PBEsol on HSE06 geometries gives a Mn atom occupying a Ga lattice site (Mn_Ga) in GaInO₄Zn (P2/m) (Ga and Zn ordered in rows, charge +1, spin 3/2, about Cs symmetry, nucleus: Mn with 5 O at 1.78 to 2.02 Å, part of the defect and with the most spin) (remark: not checked against measurements) a quadrupole coupling eQVzz/h of ⁵⁵Mn of 37.7 MHz. ωB97M-V/SMD//B3LYP-D4 with 12 explicit outer waters gives the reaction [Ta(OH)₃(H₂O)₃]²⁺ ⇌ [Ta(OH)₄(H₂O)₂]⁺ + H⁺ in aqueous solution (remark: this method missed its lab check; the method's mean absolute error on like measurements is 1.6 log units) a pKa at 25 °C of 0.1 and a standard Gibbs energy of reaction at 25 °C of 0.6 kJ/mol. r²SCAN+rVV10 gives wurtzite AlN alloyed with Ga and Y at 12.5% and 12.5% of the cation sites, respectively (zero external stress, random alloy modelled by one Al₃₆Ga₆Y₆N₄₈ SQS, no domain walls) a clamped-ion piezoelectric constant e33 of -0.55 C/m², an internal-strain part of the piezoelectric constant e33 of 2.21 C/m² and a clamped-ion elastic constant C33 of 418 GPa. B2GP-PLYP-D3(BJ)//ωB97X-D3(BJ) gives gaseous SiH3(iBu) (name: isobutylsilane) (remark: not checked against measurements) a vertical ionization energy of 10.51 eV and an adiabatic ionization energy of 9.49 eV. LAK on r²SCAN geometries gives an In atom (bonded to 6 O; 3.19 Å from the defect) at interstitial H (charge -1; as H on metal; nearest metals Ga at 1.7 Å, Ga at 2.2 Å, In at 2.3 Å, In at 2.9 Å and Ga at 3.1 Å) in amorphous In-Ga oxide (In:Ga = 1:1) (remark: such values missed their lab check, which had only other elements; a learned potential made the glass; usually not the lowest form at this charge; includes a lasting rearrangement of the glass) a quadrupole coupling C_Q of ¹¹⁵In of 345 MHz. optB88-vdW//rev-vdW-DF2 predicts that the RhF₆(a) + SiCl₃(a) → RhF₅(a) + SiCl₃F(a) step at the silicon-terminated (011) plane of the MnP-type phase of RhSi (indexed with b < a < c) (remark: the same calculation in rev-vdW-DF2 missed its lab check; no saddle, as the path falls straight to the products; further bonds break past the saddle) has an energy of the proposed path's top above the separately adsorbed reactants of 0.80 eV. LAK on r²SCAN geometries gives a Zn atom (bonded to 4 O; 3.50 Å from the defect) at interstitial H (charge +1; as a hydroxyl; nearest metals Zn at 2.3 Å, Zn at 2.4 Å, Zn at 2.4 Å, Zn at 2.6 Å and Zn at 2.6 Å) in In-Zn-O in the amorphous phase (In:Zn at. ratio 1:3) (remark: such values missed their lab check; a learned potential made the glass) a quadrupole coupling C_Q of ⁶⁷Zn of -19.7 MHz. optB88-vdW//r²SCAN+rVV10 predicts that a full inhibitor layer of chlorotrimethylsilane (bound by SiMe3Cl → SiC3H9* + Cl*) on bare Mo(110) (1.54 nm² cell, 2.0 molecules per nm²) (remark: r2SCAN+rVV10 missed its lab check on layers' densities and losses; its electronic state is in doubt) has a mean reaction energy per molecule of -2.31 eV and a reaction energy of putting back the most weakly held molecule of -2.34 eV. PBE0-D3(BJ)/SMD//B3LYP-D4 gives the aqueous reaction H3PO4 + Zn(OH)(OIn(OH)2(H2O))(H2O)2 → Zn(OH)(OP(O)(OH)2)(H2O)2 + In(OH)3(H2O) (in pure water, 1 M undissociated molecules, continuum solvation only) (remark: checked against only a few measurements) a Gibbs energy of reaction at 25 °C of -11.7 kJ/mol. r²SCAN-D4//ωB97X-D3(BJ) gives the gas-phase dissociative electron attachment e⁻ + Ni(CO)(CNMe) → Ni(CO) + CNMe⁻ (as loosely held pieces) (CNMe: methyl isocyanide) (remark: not checked against measurements) a thermochemical threshold energy at 0 K of 2.45 eV. r²SCAN on HSE06 geometries predicts that F in an interstitial position neighboring a F atom occupying an O lattice site (Fᵢ–F_O) in alpha-quartz O₂Si (charge -1, spin 1/2, about C1 symmetry, nucleus: O with 2 Si at 1.60 to 1.65 Å, 1.65 Å from the atom with the most spin) (remark: this charge is never the stable one; in a test radical the isotropic part was over 25% off the all-electron value) has an isotropic ¹⁷O hyperfine coupling a of -64.8 MHz and an axial ¹⁷O hyperfine coupling b (A∥ = a + 2b) of -16.3 MHz. r²SCAN+rVV10 predicts that BuOH adsorbed on bare Ru(0001) (coverage 0.99 per nm², intact) (remark: this method missed its lab check) has an adsorption energy (negative if bound) of -1.29 eV.